DFT results

When the O–vacancy complex (O_C–Va_C) in cubic diamond (C) (net spin 0 μB at charge +2 and 1 μB at charge +1) is calculated with HSE06 (remark: may be a broken-symmetry spin state), the total mass-weighted distortion ΔQ (+2/+1) is 0.37 amu^½ Å and the largest atomic displacement between the +2 and +1 charge states is 0.04 Å. We ran PBEsol on rescaled r2SCAN geometries on interstitial Br in RuSi in Pm-3m (under 1 bar each of HBr and H2, if no compound forms) (remark: not checked against measurements; the small cell strains the interstitial, raising its energy) and found that its log10 of the bromine solubility (atoms per host atom) at 100 °C is -151.3, its log10 of the bromine solubility (atoms per host atom) at 400 °C is -85.7 and its log10 of the bromine solubility (atoms per host atom) at 800 °C is -55.2.